{"formula": "In2AlSe4", "sg": "No. 82", "case": "ε_biax = +1.5% in the (001) plane, all other strains zero", "xc": "r²SCAN", "theoretical VBM–CBM gap [eV]": 0.00}